Simulation summary

harmonic transition-state theory on RPBE//rev-vdW-DF2 predicts that the reaction MoH* + H* → Mo* + H2* on Mo/N-terminated β-Mo2N(001) (remark: only an estimate, as no saddle converged) has a log10 of the forward rate coefficient in s⁻¹ per surface site at 200 °C, for unit coverages of the reactants of 2.3, a log10 of the forward rate coefficient in s⁻¹ per surface site at 300 °C, for unit coverages of the reactants of 4.2, a log10 of the forward rate coefficient in s⁻¹ per surface site at 400 °C, for unit coverages of the reactants of 5.5 and a log10 of the reverse rate coefficient in s⁻¹ per surface site at 300 °C, for unit coverages of the reacting species of 9.2.
harmonic transition-state theory on RPBE//rev-vdW-DF2 predicts that the OH(a) → H(a) + O(a) dissociation step on the W(110) facet has a decadic logarithm of the forward rate coefficient in s⁻¹ at 200 °C of 9.6, a decadic logarithm of the forward rate coefficient in s⁻¹ at 300 °C of 10.2, a decadic logarithm of the forward rate coefficient in s⁻¹ at 400 °C of 10.7 and a log10 of the reverse rate coefficient in s⁻¹ per surface site at 300 °C, for unit coverages of the reacting species of -1.8.
harmonic transition-state theory on rev-vdW-DF2 gives Si2H6* + Cl* → SiH3SiH2* + HCl* on Si-terminated CoSi2(111) (remark: this method missed its lab check on barriers; an adsorbed state has a lower form, perhaps behind a barrier; a lower minimum lies just before the saddle; DFT didn't follow the whole path) a log10 of the forward rate coefficient in s⁻¹ per surface site at 200 °C, for unit coverages of the reactants of 4.4, a log10 of the forward rate coefficient in s⁻¹ per surface site at 300 °C, for unit coverages of the reactants of 5.7 and a log10 of the forward rate coefficient in s⁻¹ per surface site at 400 °C, for unit coverages of the reactants of 6.6.
harmonic transition-state theory on optB88-vdW//rev-vdW-DF2 predicts that the surface reaction SiF2(a) → SiF(a) + F(a) on the Si termination of hexagonal MoSi2(10-11) (remark: the same calculation in rev-vdW-DF2 missed its lab check on barriers) has a decadic logarithm of the forward rate coefficient in s⁻¹ at 200 °C of 8.0, a decadic logarithm of the forward rate coefficient in s⁻¹ at 300 °C of 8.7, a decadic logarithm of the forward rate coefficient in s⁻¹ at 400 °C of 9.2, a log10 of the reverse rate coefficient in s⁻¹ per surface site at 300 °C, for unit coverages of the reacting species of 9.9 and a reactive sticking coefficient at 300 °C (log10) of 0.0.
harmonic transition-state theory on RPBE//rev-vdW-DF2 predicts that the reaction cyclo[C(CH2CH2)CHCHCHCH]* → cyclo[C(CHCH2)CHCHCHCH]* + H* on Mo(110) has a decadic logarithm of the forward rate coefficient in s⁻¹ at 200 °C of 11.8, a decadic logarithm of the forward rate coefficient in s⁻¹ at 300 °C of 12.0, a decadic logarithm of the forward rate coefficient in s⁻¹ at 400 °C of 12.1 and a log10 of the reverse rate coefficient in s⁻¹ per surface site at 300 °C, for unit coverages of the reacting species of 3.9.
harmonic transition-state theory on RPBE//rev-vdW-DF2 predicts that Hf(NH)Cl* dissociation to Hf(NH)* + Cl* on the HfN(100) surface exposing both Hf and N (remark: the program warned about an electronic state) has a decadic logarithm of the forward rate coefficient in s⁻¹ at 200 °C of 2.3, a decadic logarithm of the forward rate coefficient in s⁻¹ at 300 °C of 4.2, a decadic logarithm of the forward rate coefficient in s⁻¹ at 400 °C of 5.4 and a log10 of the reverse rate coefficient in s⁻¹ per surface site at 300 °C, for unit coverages of the reacting species of 9.6.
harmonic transition-state theory on RPBE//rev-vdW-DF2 gives W(CH3)* dissociation to W* + CH3* over the Si-terminated tetragonal WSi2(112) slab (remark: the saddle has no imaginary mode on a rigid slab; an earlier saddle may be higher) a decadic logarithm of the forward rate coefficient in s⁻¹ at 200 °C of 6.5, a decadic logarithm of the forward rate coefficient in s⁻¹ at 300 °C of 7.4, a decadic logarithm of the forward rate coefficient in s⁻¹ at 400 °C of 8.0 and a log10 of the reverse rate coefficient in s⁻¹ per surface site at 300 °C, for unit coverages of the reacting species of 9.2.
harmonic transition-state theory on rev-vdW-DF2 gives I transfer from Al(CH3CH(CH2)CH3)2I* to the Al-terminated γ-TiAl(110) surface to give Al(CH3CH(CH2)CH3)2* and I* (remark: this method missed its lab check on barriers; only an estimate, as no saddle converged) a decadic logarithm of the forward rate coefficient in s⁻¹ at 200 °C of 12.1, a decadic logarithm of the forward rate coefficient in s⁻¹ at 300 °C of 12.2, a decadic logarithm of the forward rate coefficient in s⁻¹ at 400 °C of 12.3, a log10 of the reverse rate coefficient in s⁻¹ per surface site at 300 °C, for unit coverages of the reacting species of 11.1 and a reactive sticking coefficient at 300 °C (log10) of 0.0.
harmonic transition-state theory on RPBE//rev-vdW-DF2 gives *CH3CH2CHC → *CH3CHCHC + *H on theta-CuAl2(001) (Al-terminated) a decadic logarithm of the forward rate coefficient in s⁻¹ at 200 °C of 4.8, a decadic logarithm of the forward rate coefficient in s⁻¹ at 300 °C of 6.2, a decadic logarithm of the forward rate coefficient in s⁻¹ at 400 °C of 7.2 and a log10 of the reverse rate coefficient in s⁻¹ per surface site at 300 °C, for unit coverages of the reacting species of 8.1.
harmonic transition-state theory on r2SCAN+rVV10//rev-vdW-DF2 gives C2* → 2 C* on the Si-terminated TaSi2(10-12) surface (remark: the same calculation in rev-vdW-DF2 missed its lab check on barriers; the saddle has no imaginary mode on a rigid slab) a decadic logarithm of the forward rate coefficient in s⁻¹ at 200 °C of -0.1, a decadic logarithm of the forward rate coefficient in s⁻¹ at 300 °C of 2.2 and a decadic logarithm of the forward rate coefficient in s⁻¹ at 400 °C of 3.9.
harmonic transition-state theory on RPBE//rev-vdW-DF2 predicts that the reaction CH3O* → HCHO* + H* on Si-terminated HfSi(210) (axes b < c < a) has a decadic logarithm of the forward rate coefficient in s⁻¹ at 200 °C of -6.1, a decadic logarithm of the forward rate coefficient in s⁻¹ at 300 °C of -3.0, a decadic logarithm of the forward rate coefficient in s⁻¹ at 400 °C of -0.8 and a log10 of the reverse rate coefficient in s⁻¹ per surface site at 300 °C, for unit coverages of the reacting species of 5.6.
harmonic transition-state theory on rev-vdW-DF2 gives splitting of Co(CH2CHCH2)(CO)2* into Co(CH2CHCH2)(CO)* + CO* on the mixed cobalt/silicon-terminated CoSi(100) surface (remark: this method missed its lab check on barriers; the barrier may be too low, as DFT didn't follow the whole path) a decadic logarithm of the forward rate coefficient in s⁻¹ at 200 °C of 10.5, a decadic logarithm of the forward rate coefficient in s⁻¹ at 300 °C of 10.9, a decadic logarithm of the forward rate coefficient in s⁻¹ at 400 °C of 11.2 and a log10 of the reverse rate coefficient in s⁻¹ per surface site at 300 °C, for unit coverages of the reacting species of 5.6.
harmonic transition-state theory on r2SCAN+rVV10//rev-vdW-DF2 predicts that the dissociation of adsorbed CCCC into 2 adsorbed C2 on Ru/Si-terminated CsCl-type RuSi(110) (remark: the same calculation in rev-vdW-DF2 missed its lab check on barriers; the surface itself rearranges) has a decadic logarithm of the forward rate coefficient in s⁻¹ at 200 °C of -0.7, a decadic logarithm of the forward rate coefficient in s⁻¹ at 300 °C of 1.7 and a decadic logarithm of the forward rate coefficient in s⁻¹ at 400 °C of 3.4.
harmonic transition-state theory on optB88-vdW//rev-vdW-DF2 predicts that the reaction Si(CH3)2(OC(CH3)(CHC(CH3)(O)))* → Si(CH3)(OC(CH3)(CHC(CH3)(O)))* + CH3* on Ru(0001) (remark: the same calculation in rev-vdW-DF2 missed its lab check on barriers) has a decadic logarithm of the forward rate coefficient in s⁻¹ at 200 °C of 9.9, a decadic logarithm of the forward rate coefficient in s⁻¹ at 300 °C of 10.4, a decadic logarithm of the forward rate coefficient in s⁻¹ at 400 °C of 10.8 and a log10 of the reverse rate coefficient in s⁻¹ per surface site at 300 °C, for unit coverages of the reacting species of 6.6.
harmonic transition-state theory on optB88-vdW//rev-vdW-DF2 gives NH3(ads) → NH2(ads) + H(ads) on MeCp-covered Ir(111) (1.9 MeCp/nm²) (cell cross-section 1.61 nm^2) (remark: the same calculation in rev-vdW-DF2 missed its lab check on clean surfaces' barriers) a decadic logarithm of the forward rate coefficient in s⁻¹ at 200 °C of 4.0, a decadic logarithm of the forward rate coefficient in s⁻¹ at 300 °C of 5.5, a decadic logarithm of the forward rate coefficient in s⁻¹ at 400 °C of 6.6 and a log10 of the reverse rate coefficient in s⁻¹ per surface site at 300 °C, for unit coverages of the reacting species of 6.9.
harmonic transition-state theory on optB88-vdW//rev-vdW-DF2 predicts that the reaction SiI2* → SiI* + I* on Ni/Si-terminated NiSi(111) (remark: the same calculation in rev-vdW-DF2 missed its lab check on barriers; the surface itself rearranges; a bond is so stretched that an adsorbate may be little more than its pieces; the saddle has no imaginary mode on a rigid slab; the barrier may be too low, as DFT didn't follow the whole path) has a decadic logarithm of the forward rate coefficient in s⁻¹ at 200 °C of 11.6, a decadic logarithm of the forward rate coefficient in s⁻¹ at 300 °C of 11.7 and a decadic logarithm of the forward rate coefficient in s⁻¹ at 400 °C of 11.8.
harmonic transition-state theory on rev-vdW-DF2 predicts that the reaction SiF* + H* → HF* + Si* on Ni-terminated δ-Ni2Si(100) (axes b < a < c) (remark: this method missed its lab check on barriers) has a log10 of the forward rate coefficient in s⁻¹ per surface site at 200 °C, for unit coverages of the reactants of -5.5, a log10 of the forward rate coefficient in s⁻¹ per surface site at 300 °C, for unit coverages of the reactants of -2.3 and a log10 of the forward rate coefficient in s⁻¹ per surface site at 400 °C, for unit coverages of the reactants of 0.0.
harmonic transition-state theory on r2SCAN+rVV10//rev-vdW-DF2 gives SiH3N(C(CH3)(NCH(CH3)2))(CH(CH3)2)* → iPr-amd* + SiH3* on the Si-terminated NiSi2(111) surface (iPr-amd: N,N'-diisopropylacetamidinate) (remark: the same calculation in rev-vdW-DF2 missed its lab check on barriers) a decadic logarithm of the forward rate coefficient in s⁻¹ at 200 °C of 8.3, a decadic logarithm of the forward rate coefficient in s⁻¹ at 300 °C of 8.8, a decadic logarithm of the forward rate coefficient in s⁻¹ at 400 °C of 9.1, a log10 of the reverse rate coefficient in s⁻¹ per surface site at 300 °C, for unit coverages of the reacting species of -2.6 and a reactive sticking coefficient at 300 °C (log10) of -3.9.
harmonic transition-state theory on RPBE//rev-vdW-DF2 gives the reaction Co(EtCp)2* → Co(cyclo[C(CHCH3)CHCHCHCH])(EtCp)* + H* on Al/Co-terminated CoAl(110) precovered with 1.9 CH3CH(CH2)CH3 per nm² (cell cross-section 1.6 nm^2) (remark: the program warned about an electronic state; may be too fast, as any rise to the separated fragments isn't counted; the reactant is unbound in this method, so this means little) a decadic logarithm of the forward rate coefficient in s⁻¹ at 200 °C of 2.1, a decadic logarithm of the forward rate coefficient in s⁻¹ at 300 °C of 4.1 and a decadic logarithm of the forward rate coefficient in s⁻¹ at 400 °C of 5.4.
harmonic transition-state theory on rev-vdW-DF2 gives the reaction AlH2(acac)* → AlH(acac)* + H* on Al/Sc-terminated Al3Sc(111) (acac: acetylacetonate) (remark: this method missed its lab check on barriers) a decadic logarithm of the forward rate coefficient in s⁻¹ at 200 °C of 10.4, a decadic logarithm of the forward rate coefficient in s⁻¹ at 300 °C of 10.9, a decadic logarithm of the forward rate coefficient in s⁻¹ at 400 °C of 11.2, a log10 of the reverse rate coefficient in s⁻¹ per surface site at 300 °C, for unit coverages of the reacting species of 7.2 and a reactive sticking coefficient at 300 °C (log10) of 0.0.
harmonic transition-state theory on rev-vdW-DF2 gives the reaction Cu(iPr-amd)* + O* → Cu(CH3CH(CH3)NC(CH3)NC(CH3)CH3)* + OH* on Cu(111) (iPr-amd: N,N'-diisopropylacetamidinate) (remark: this method missed its lab check on barriers) a log10 of the forward rate coefficient in s⁻¹ per surface site at 200 °C, for unit coverages of the reactants of 7.6, a log10 of the forward rate coefficient in s⁻¹ per surface site at 300 °C, for unit coverages of the reactants of 8.7, a log10 of the forward rate coefficient in s⁻¹ per surface site at 400 °C, for unit coverages of the reactants of 9.5 and a log10 of the reverse rate coefficient in s⁻¹ per surface site at 300 °C, for unit coverages of the reacting species of 1.2.
harmonic transition-state theory on RPBE//rev-vdW-DF2 gives CH3CO(ads) → CH3C(ads) + O(ads) on the Ni(111) surface a decadic logarithm of the forward rate coefficient in s⁻¹ at 200 °C of 1.3, a decadic logarithm of the forward rate coefficient in s⁻¹ at 300 °C of 3.3, a decadic logarithm of the forward rate coefficient in s⁻¹ at 400 °C of 4.7 and a log10 of the reverse rate coefficient in s⁻¹ per surface site at 300 °C, for unit coverages of the reacting species of -0.1.
harmonic transition-state theory on r2SCAN+rVV10//rev-vdW-DF2 gives the reaction of adsorbed TaNCl2 with adsorbed H to form adsorbed TaNCl and HCl on the N-terminated (10-11) surface of ε-TaN (remark: the same calculation in rev-vdW-DF2 missed its lab check on barriers; only an estimate, as no saddle converged; a reactant or product has no intact minimum) a log10 of the forward rate coefficient in s⁻¹ per surface site at 200 °C, for unit coverages of the reactants of -31.8, a log10 of the forward rate coefficient in s⁻¹ per surface site at 300 °C, for unit coverages of the reactants of -24.0 and a log10 of the forward rate coefficient in s⁻¹ per surface site at 400 °C, for unit coverages of the reactants of -18.5.
harmonic transition-state theory on optB88-vdW//rev-vdW-DF2 gives Al(Me-amd)(CH3)* → Al(Me-amd)* + CH3* on the Al/Ir-terminated IrAl(110) surface (Me-amd: N,N'-dimethylacetamidinate) (remark: the same calculation in rev-vdW-DF2 missed its lab check on barriers) a decadic logarithm of the forward rate coefficient in s⁻¹ at 200 °C of 7.2, a decadic logarithm of the forward rate coefficient in s⁻¹ at 300 °C of 8.3, a decadic logarithm of the forward rate coefficient in s⁻¹ at 400 °C of 9.0 and a log10 of the reverse rate coefficient in s⁻¹ per surface site at 300 °C, for unit coverages of the reacting species of 6.7.
harmonic transition-state theory on rev-vdW-DF2 gives the reaction Al(N(CH3)2)(Me-amd)* → Al(N(CH3)2)* + Me-amd* on Al-terminated RuAl(100) (Me-amd: N,N'-dimethylacetamidinate) (remark: this method missed its lab check on barriers) a decadic logarithm of the forward rate coefficient in s⁻¹ at 200 °C of 9.4, a decadic logarithm of the forward rate coefficient in s⁻¹ at 300 °C of 10.2, a decadic logarithm of the forward rate coefficient in s⁻¹ at 400 °C of 10.7 and a log10 of the reverse rate coefficient in s⁻¹ per surface site at 300 °C, for unit coverages of the reacting species of 7.2.
harmonic transition-state theory on optB88-vdW//rev-vdW-DF2 gives the surface reaction Pt(CH3)2(CO)2* → Pt(CH2)(CH3)(CO)2* + H* on the Si-terminated PtSi(011) surface (axes b < a < c) (remark: the same calculation in rev-vdW-DF2 missed its lab check on barriers; the barrier may be too low, as DFT didn't follow the whole path; it probably has a faster way to split) a decadic logarithm of the forward rate coefficient in s⁻¹ at 200 °C of 5.0, a decadic logarithm of the forward rate coefficient in s⁻¹ at 300 °C of 6.2, a decadic logarithm of the forward rate coefficient in s⁻¹ at 400 °C of 7.1, a log10 of the reverse rate coefficient in s⁻¹ per surface site at 300 °C, for unit coverages of the reacting species of -1.0 and a reactive sticking coefficient at 300 °C (log10) of -0.1.
harmonic transition-state theory on RPBE//rev-vdW-DF2 gives dissociation of adsorbed SiClI3 into SiClI2* and I* on Si-terminated NbSi2(10-12) (remark: the surface itself rearranges; the reactant is unbound in this method, so this means little) a decadic logarithm of the forward rate coefficient in s⁻¹ at 200 °C of 11.0, a decadic logarithm of the forward rate coefficient in s⁻¹ at 300 °C of 11.3 and a decadic logarithm of the forward rate coefficient in s⁻¹ at 400 °C of 11.5.
harmonic transition-state theory on RPBE//rev-vdW-DF2 gives CH2C(O)O(ads) → CH2CO(ads) + O(ads) on the Pt(111) surface a decadic logarithm of the forward rate coefficient in s⁻¹ at 200 °C of 3.6, a decadic logarithm of the forward rate coefficient in s⁻¹ at 300 °C of 5.3, a decadic logarithm of the forward rate coefficient in s⁻¹ at 400 °C of 6.5 and a log10 of the reverse rate coefficient in s⁻¹ per surface site at 300 °C, for unit coverages of the reacting species of 4.1.
harmonic transition-state theory on rev-vdW-DF2 gives the reaction TiCp2* + H* → Ti(Cp)* + CpH* on Si-terminated C54-TiSi2(111) (remark: this method missed its lab check on barriers; the saddle is only one stage's, and another may be higher; DFT didn't follow the whole path) a log10 of the forward rate coefficient in s⁻¹ per surface site at 200 °C, for unit coverages of the reactants of -4.0, a log10 of the forward rate coefficient in s⁻¹ per surface site at 300 °C, for unit coverages of the reactants of -1.2, a log10 of the forward rate coefficient in s⁻¹ per surface site at 400 °C, for unit coverages of the reactants of 0.7 and a log10 of the reverse rate coefficient in s⁻¹ per surface site at 300 °C, for unit coverages of the reacting species of -5.2.
harmonic transition-state theory on RPBE//rev-vdW-DF2 gives the reaction SiH4* + Cl* → SiH3* + HCl* on Si-terminated ZrSi2(021) (axes c < a < b) (remark: probably too high; only an estimate, as no saddle converged) a log10 of the forward rate coefficient in s⁻¹ per surface site at 200 °C, for unit coverages of the reactants of -2.6, a log10 of the forward rate coefficient in s⁻¹ per surface site at 300 °C, for unit coverages of the reactants of 0.0, a log10 of the forward rate coefficient in s⁻¹ per surface site at 400 °C, for unit coverages of the reactants of 1.9 and a log10 of the reverse rate coefficient in s⁻¹ per surface site at 300 °C, for unit coverages of the reacting species of 5.4.
harmonic transition-state theory on r2SCAN+rVV10//rev-vdW-DF2 gives Ni(C2H5)Cl* dissociation to Ni(C2H4)Cl* + H* on the NiAl(110) surface exposing both Al and Ni (remark: the same calculation in rev-vdW-DF2 missed its lab check on barriers; the barrier may be too low, as DFT didn't follow the whole path) a decadic logarithm of the forward rate coefficient in s⁻¹ at 200 °C of 8.3, a decadic logarithm of the forward rate coefficient in s⁻¹ at 300 °C of 9.1, a decadic logarithm of the forward rate coefficient in s⁻¹ at 400 °C of 9.6 and a log10 of the reverse rate coefficient in s⁻¹ per surface site at 300 °C, for unit coverages of the reacting species of 6.5.
harmonic transition-state theory on RPBE//rev-vdW-DF2 gives the reaction SiClCH3* → CH3* + SiCl* on Si-terminated IrSi(011) (axes b < a < c) a decadic logarithm of the forward rate coefficient in s⁻¹ at 200 °C of 3.2, a decadic logarithm of the forward rate coefficient in s⁻¹ at 300 °C of 4.9, a decadic logarithm of the forward rate coefficient in s⁻¹ at 400 °C of 6.1 and a log10 of the reverse rate coefficient in s⁻¹ per surface site at 300 °C, for unit coverages of the reacting species of 3.6.